Simulation summary

When an O atom (of a hydroxyl; neighbours Ga at 1.88 Å (which has 4 O), Zn at 1.93 Å (4 O); H at 1.005 Å; 1.0 Å from the defect) at interstitial H (charge +1; as a hydroxyl; nearest metals Ga at 2.5 Å, Zn at 2.5 Å, Zn at 2.9 Å, In at 3.1 Å and In at 3.4 Å) in amorphous InGaZnO4 of low density (5.24 g/cm³) (1 eV broadening, energy scale calibrated to ZnO's measured peak) is calculated with r²SCAN with a full core hole (remark: such values missed their lab check; a learned potential made the glass), the photon energy at which the O K-edge absorption cross section first reaches 0.25 Mb is 533.88 eV, the center of mass of the O K-edge XAS spectrum between 528 and 548 eV is 539.58 eV, the energy position of peak 1 of 2 in the O K-edge X-ray absorption near-edge structure is 536.6 eV and the energy position of oxygen K-edge XANES peak 2 of 2 is 539.8 eV.

We ran transition-state theory on optB88-vdW//r²SCAN+rVV10 on the reaction O-H* + Ru(EtCp)2 → O-Ru(EtCp)* + EtCpH (Ru(EtCp)2 = bis(ethylcyclopentadienyl)ruthenium) on amorphous HfO2 with 6.7 OH/nm² (surface cell area 1.19 nm², p = 10 Pa) (remark: r2SCAN+rVV10 missed its lab check on sticking probabilities; crowded by its periodic images; one patch of a glass that a learned potential made) and found that its Arrhenius parameter E_a for the rate constant from the adsorbed state at 250 °C is 1.89 eV and its log10 of the rate constant from the adsorbed state in s⁻¹ at 250 °C is -6.4.

We ran HSE06-D3//r²SCAN+rVV10 on Hf(NMe2)4 adsorbed on bare β-Si3N4(0001) (molecular adsorbate, areal density 0.67 nm⁻²) (remark: not checked against measurements; partly dissociated, with a bond stretched by over 18%; the surface is metastable, as it has a lower form) and found that its E_slab+ads − E_slab − E_ads,free is -9.08 eV.

When substitutional As on the C site at the (6,2) double Shockley stacking fault on the (0001) plane in carborundum (space group P6_3mc) (4H polytype, Zhdanov symbol read towards the Si-terminated face, charge state q = +1) is calculated with PBEsol on rescaled r²SCAN geometries (VASP) (remark: not checked against measurements; uncertain by about 0.01 eV from the potential step across the fault), the energy change on moving the guest from a bulk cubic site on its lower-energy side of the polar fault to the site nearest the fault plane (negative if bound) is 0.184 eV and the energy change on moving the guest from a bulk cubic site on its lower-energy side of the polar fault to the lowest-energy site near the fault (negative if bound) is 0.014 eV.

We ran DFT (r2SCAN) on tantalum at the coincidence-lattice interface of ruthenium (0001) with the titanium-terminated (111) face of TiN (solute occupying the most open Ru site, one per 1.01 nm², surface cells matched 16:13, rotated by 13.9°, TiN strained 0.3% and 0.3%) (remark: not checked against measurements; an idealized interface, with no sites tried inside the TiN) and found that its dopant or impurity segregation energy, bulk Ru substitutional site as zero (negative if trapped) is 0.32 eV.

We ran r²SCAN+rVV10 on the etch step (*O)3Si(CH3) + HF(g) → (*O)3SiF + CH4(g) (HF replacing CH3) on amorphous SiO2 with 4.1 Si-CH3 per nm² (Si site, starting bonds (Å): O 1.62, O 1.64, O 1.67, C 1.85, cell 1.45 nm²) (remark: not checked against measurements; one patch of a glass that a learned potential made; one site of one small amorphous model) and found that its binding energy of the reactant on the surface before reaction (negative if bound) is -0.44 eV.

We ran transition-state theory with Eckart tunneling on ωB97M-V//ωB97X-D3(BJ) on vapor-phase BH3 addition to MoO2Br2 producing MoH(O)(BH2O)Br2 (remark: not checked against measurements; in ωB97M-V at 300 °C it's limited by collisions, so only an upper bound; overstated, as the saddle lies below the reactants; may be far slower at low pressure) and found that its log10 k at 100 °C (high-pressure limit, k in cm³ molecule⁻¹ s⁻¹) is -9.2, its log10 k at 200 °C (high-pressure limit, k in cm³ molecule⁻¹ s⁻¹) is -9.2, its log10 k at 300 °C (high-pressure limit, k in cm³ molecule⁻¹ s⁻¹) is -9.2 and its log10 k at 400 °C (high-pressure limit, k in cm³ molecule⁻¹ s⁻¹) is -9.3.

When cyclo[C(C(CH)(CH2))CH(O)CHC(C)CHCH](ads) + O(ads) → cyclo[C(C(C)(CH2))CH(O)CHC(C)CHCH](ads) + OH(ads) on Ru(0001) is calculated with RPBE//rev-vdW-DF2, the activation barrier from reactants adsorbed at infinite separation is 1.61 eV.

We ran rev-vdW-DF2 on the band of the Si-H stretch of SiH bonded to two Cl and Ge (one mode per cell) at the reacting site after the step SiH2Cl2(g) → SiHCl2* + H* (at the two atoms of one dimer (bare Ge and bare Ge)) on silicon (001) (clean, 2x1 reconstruction) (in-plane cell area of 2.4 nm²) (remark: not checked against measurements; the product may have lower forms) and found that its out-of-plane IR intensity per cell is 0.2 km/mol.

We ran rev-vdW-DF2//r²SCAN+rVV10 on CH2 on hydroxylated monoclinic ZrO2(-111) with 4.5 bridging OH per nm² (molecular adsorbate, areal density 0.75 nm⁻²) (remark: not checked against measurements) and found that its E_slab+ads − E_slab − E_ads,free is -2.76 eV.

When the bond scission of adsorbed RhI3 that gives RhI2* and I* on rhodium (111) is calculated with optB88-vdW//rev-vdW-DF2 (remark: this method puts whole depositions too far uphill), the Δ_rE for separately adsorbed species is -0.05 eV.

When the reaction Mo(CO)6 → Mo(CO)5* + CO at a full inhibitor layer of hexanethiol (bound by HexSH + OH* → C6H13S* + H2O; 4.5 per nm²), less one molecule per cell, on amorphous Al2O3 with 7.2 OH/nm² (surface cell area 1.11 nm², p = 10 Pa) is calculated with transition-state theory on ωB97M-V//r²SCAN+rVV10 (remark: not checked against measurements; from a constrained structure, not a true saddle; one patch of a glass that a learned potential made; the slab has a lower form; with estimated vibrations), the log10 of the site-normalized net reaction rate in s⁻¹ at 150 °C, with competing channels neglected is -25.4, the log10 of the site-normalized net reaction rate in s⁻¹ at 250 °C, with competing channels neglected is -20.6 and the log10 of the site-normalized net reaction rate in s⁻¹ at 350 °C, with competing channels neglected is -17.3.

When the gas-phase reaction AlH2(CH2CHCH2) → AlH + CH3CHCH2 is calculated with optB88-vdW//PBE0-D3(BJ) (remark: the same calculation in ωB97M-V missed its lab check on main-group barriers; the saddle lies below the separated products), the activation enthalpy of an individual reaction step at 298 K is 104.4 kJ/mol.

When tetragonal HfO2 in P42/nmc with Zr on 75% of cation sites, dopants filling adjacent cation planes in sequence, normal to c of the polar phase (Zr24Hf8O64 periodic cell, no epitaxial constraint, relaxed lattice) is calculated with DFT-PBEsol (remark: not checked against measurements), the one third of the trace of the optical dielectric tensor is 5.49.

When the isolated neutral In–Ir diatomic system (lowest potential curve found, separated-atom asymptote set to zero) is calculated with scalar-relativistic r²SCAN (remark: not checked against measurements), the interaction energy at a separation of 0.9 Å is 462.7 eV and the interaction energy at a separation of 1 Å is 291.8 eV.

We ran PBEsol on r²SCAN+rVV10 geometries on perovskite-phase SrZrO3 with Ca occupying 2 of the Sr sites in 8 formula units (single SQS realization in space group P21/m, no external stress, a ≤ b ≤ c in the pseudocubic frame) (remark: not checked against measurements) and found that its average Born effective charge of Zr along the a axis is 5.90 e, its ⟨Z*_bb⟩ of Zr is 5.87 e, its ⟨Z*_cc⟩ of Zr is 5.94 e, its average Born effective charge of O along the a axis is -2.78 e, its ⟨Z*_bb⟩ of O is -2.78 e and its ⟨Z*_cc⟩ of O is -2.82 e.